DFT results

tetragonal HfTiIrAl8 (I4/mmm) / TM (remark: doubtful: it includes the strain energy of another functional's geometry) / energy relative to the composition-weighted average of Hf2IrAl8 and Ti2IrAl8 in their P4/mmm forms 4.351 meV per atom